First-principles data

amorphous InGaZnO4 of low density (5.53 g/cm³), O atom (bonded to 2 In and 2 Zn at 2.05 to 2.15 Å), defect-free, quenched sample 5 / r2SCAN (remark: such values missed their lab check; a learned potential made the glass) / nuclear quadrupole coupling constant C_Q of ¹⁷O: 1.94 MHz / EFG asymmetry parameter η: 0.72